DFT results

Compound; Space group; Case; Theory; Result
trigonal Se; P3121; +4.5% uniaxial strain along [11-20]; vdW-DF2; "E_strain 2.028 meV/atom; uniaxial stress σ (positive in tension) 0.488 GPa"
Fe3Si; Fm-3m; -3% uniaxial strain along [111]; SevenNet-0 (machine-learned potential); "E_strain 9.256 meV/atom; uniaxial stress σ (positive in tension) -9.472 GPa"
rhombohedral Ca2OsBiO6; R-3; (0001) biaxial strain, ε = -2%; SevenNet-0 (machine-learned potential); "E_strain 7.785 meV/atom; average in-plane stress (σ_xx + σ_yy)/2 (tensile > 0) -4.447 GPa"
orthorhombic PtAg3Cu4; Pmm2; (010) biaxial strain, ε = +0.75%; SevenNet-0 (machine-learned potential); "E_strain 0.513 meV/atom; average in-plane stress (σ_xx + σ_yy)/2 (tensile > 0) 0.733 GPa"